{"compound": "tetragonal MnFeAl₂", "space_group": "I4/mmm", "method": "DFT (r2SCAN)", "calculated density [g/cm^3]": 5.11, "formation energy with respect to competing phases [meV atom⁻¹]": -7, "atomisation energy per atom [eV atom⁻¹]": 4.06, "density of states at the Fermi energy [per eV per atom]": 0.47}
{"compound": "orthorhombic NiPd₈In₃", "space_group": "Fmmm", "system": "double counting: fixed, kelvin: 600", "method": "PBEsol+DMFT at 600 K with a fixed double counting", "proportion of states on the magnetic ions at the poorer edge of the DMFT band gap, defined as 0 if the gap is absent or set by a broad band [%]": 0.00}
{"compound": "AlRuO3", "space_group": "R32", "method": "DFT (r2SCAN)", "magnetic moment [μB/atom]": 0.00}
{"compound": "trigonal HfZr₃Re₆Zn₂", "space_group": "P3m1", "method": "DFT (r2SCAN)", "incompressibility [GPa]": 225}
{"compound": "monoclinic MnInO(AsO₄)", "space_group": "C2/c", "method": "DFT (r2SCAN)", "calculated density [g/cm^3]": 5.02, "formation energy with respect to competing phases [meV atom⁻¹]": 58, "atomisation energy per atom [eV atom⁻¹]": 4.52}
{"compound": "orthorhombic Li₂CuVO₄", "space_group": "Pna2₁", "method": "r²SCANh", "magnetic moment [μB/atom]": 0.00}
{"compound": "trigonal Ti₁₅TaN₁₆S₈", "space_group": "P3m1", "method": "DFT (r2SCAN)", "magnetic moment [μB/atom]": 0.00}
{"compound": "monoclinic Y₂RuO₅", "space_group": "C2/m", "method": "r²SCAN+rVV10", "calculated minimum vertical gap between the valence and conduction bands [eV]": 0.09}
{"compound": "tetragonal NbMn₆Al₆Si₈", "space_group": "I4mm", "method": "DFT (r2SCAN)", "incompressibility [GPa]": 180}
{"compound": "trigonal V₂MoSe₆", "space_group": "P3m1", "method": "r²SCAN+rVV10", "enthalpy of formation [eV atom⁻¹]": -0.82}
{"compound": "trigonal CaMn₂N₂", "space_group": "P3̄m1", "method": "DFT (r2SCAN)", "enthalpy of formation [eV atom⁻¹]": -0.74}
{"compound": "hexagonal SrCo₆O₁₁", "space_group": "P6₃/mmc", "method": "r²SCAN+U", "enthalpy of formation [eV atom⁻¹]": -1.37}
{"compound": "Ta2WNi9", "space_group": "I4/mmm", "system": "(001) surface, no spin", "method": "DFT (r2SCAN)", "surface energy γ [J m-2]": 2.79}
{"compound": "triclinic Zn₇Be₅Si₆O₂₄", "space_group": "P1", "method": "G0W0 with the Bethe-Salpeter equation (from r²SCAN)", "calculated optical bandgap at the G0W0/BSE level [eV]": 6.39, "G0W0-BSE energy of the first direct exciton [eV]": 6.39, "calculated exciton binding energy Eb accounted for in the optical band gap [eV]": 0.68}
{"compound": "orthorhombic Zn₂Ti₃O₈", "space_group": "Cmce", "method": "DFT (r2SCAN)", "calculated density [g/cm^3]": 4.51, "formation energy with respect to competing phases [meV atom⁻¹]": 111, "atomisation energy per atom [eV atom⁻¹]": 5.77, "experiment": "ZnTi1.5O4 (alloy, spinel, Fd-3m): density = 4.52 g/cm³ (X-ray density)"}
{"compound": "triclinic La₁₀ThCoNiSb₁₁", "space_group": "P1", "method": "DFT (r2SCAN)", "remark": "the magnetic order is undecided", "maximum local moment m_max [μ_B]": 1.23, "spontaneous magnetization [T]": 0.01, "absolute DOS spin polarization at EF [%]": 10, "energy by which FM order is favored over the best competing order [meV per magnetic atom]": 0.0}